First-principles data

formula; symmetry; theory; result; experimental value
TmPt7Sb2; I4/mmm; r2SCAN meta-GGA; "density 16.13 g/cm³; energy above competing phases 12 meV/atom; states at Fermi level 0.27 per eV per atom"; -
rosiaite-type strontium metaantimonate; -; r2SCAN meta-GGA; "density 5.42 g/cm³; energy above competing phases -104 meV/atom; cohesive energy 4.74 eV/atom"; -
LaPt3Si; P4mm; r2SCAN meta-GGA; "density 13.33 g/cm³; energy above competing phases -51 meV/atom; cohesive energy 6.30 eV/atom; states at Fermi level 0.62 per eV per atom"; -
Pd2CuCd; I4/mmm; r2SCAN meta-GGA; "density 10.68 g/cm³; energy above competing phases 19 meV/atom; cohesive energy 3.58 eV/atom; states at Fermi level 0.23 per eV per atom"; -
Lu2Mo2C3; C2/m; r2SCAN meta-GGA; "density 9.78 g/cm³; energy above competing phases 44 meV/atom; cohesive energy 6.56 eV/atom; states at Fermi level 0.29 per eV per atom"; -
Ca4MnO5; C2/m; r²SCAN+U; "density 3.72 g/cm³; energy above competing phases 17 meV/atom"; -
MgNi2Sn; Fm-3m; r2SCAN meta-GGA; "density 7.59 g/cm³; energy above competing phases 14 meV/atom; cohesive energy 3.78 eV/atom; states at Fermi level 0.48 per eV per atom"; -
Li2CuSn; Fm-3m; r2SCAN meta-GGA; "density 5.34 g/cm³; energy above competing phases 175 meV/atom; cohesive energy 2.74 eV/atom; states at Fermi level 0.28 per eV per atom"; -
CaMnTe2; P-4m2; r2SCAN meta-GGA; "density 3.89 g/cm³; energy above competing phases 188 meV/atom; cohesive energy 3.54 eV/atom"; -
Zr5S7; P-1; r2SCAN meta-GGA; "density 4.71 g/cm³; energy above competing phases 30 meV/atom; cohesive energy 5.93 eV/atom; states at Fermi level 0.19 per eV per atom"; -
Ti3SnO8; P2/m; r2SCAN meta-GGA; "density 4.99 g/cm³; energy above competing phases 26 meV/atom; cohesive energy 6.27 eV/atom"; -
Ca3LaIn4; R-3m; r2SCAN meta-GGA; "density 5.13 g/cm³; energy above competing phases 5 meV/atom; cohesive energy 3.07 eV/atom; states at Fermi level 0.54 per eV per atom"; -
Mn6Fe7; I4/mmm; r2SCAN meta-GGA; "density 7.27 g/cm³; energy above competing phases 27 meV/atom; cohesive energy 3.98 eV/atom; states at Fermi level 0.66 per eV per atom"; -
tetragonal Ba2YCu3O6; -; r²SCAN+U; "density 6.12 g/cm³; energy above competing phases -10 meV/atom"; density = 6.19 g/cm³ (tetragonal oxygen-defect perovskite, single crystal, X-ray density from cell, single-crystal X-ray diffraction)
InMo3Se3; P63/m; r²SCAN+rVV10; "density 6.92 g/cm³; energy above competing phases 6 meV/atom; cohesive energy 4.61 eV/atom"; -
MgZnTe2; P-4m2; r²SCAN+rVV10; "density 4.66 g/cm³; energy above competing phases 21 meV/atom; cohesive energy 2.89 eV/atom"; -
ferroelectric LiTaO3; R3c; r2SCAN meta-GGA; "density 7.45 g/cm³; energy above competing phases -38 meV/atom; cohesive energy 6.56 eV/atom"; density = 7.45 g/cm³ (3m, single crystal)
Mg3ZnO4; Pm-3m; r²SCAN+rVV10; "density 4.49 g/cm³; energy above competing phases 17 meV/atom; cohesive energy 4.98 eV/atom"; -
HfZrC; C2/m; r2SCAN meta-GGA; "density 9.27 g/cm³; energy above competing phases 43 meV/atom; states at Fermi level 0.58 per eV per atom"; -
Zr2Co2Pb; Cmmm; r2SCAN meta-GGA; "density 9.22 g/cm³; energy above competing phases 36 meV/atom; cohesive energy 4.99 eV/atom; states at Fermi level 0.65 per eV per atom"; -
GaAl4Sb5; Imm2; r2SCAN meta-GGA; "density 4.45 g/cm³; energy above competing phases 2 meV/atom; cohesive energy 3.25 eV/atom"; -
filled beta-Mn-type Mo3Re2C; -; r2SCAN meta-GGA; "density 13.59 g/cm³; energy above competing phases 82 meV/atom; cohesive energy 6.59 eV/atom; states at Fermi level 0.80 per eV per atom"; -
K2CeMnO4; P2/m; r²SCAN+U; "density 4.52 g/cm³; energy above competing phases 49 meV/atom"; -
Li2MnF6 (lithium hexafluoromanganate(IV)); P42/mnm; r²SCAN+U; "density 3.34 g/cm³; energy above competing phases -82 meV/atom"; -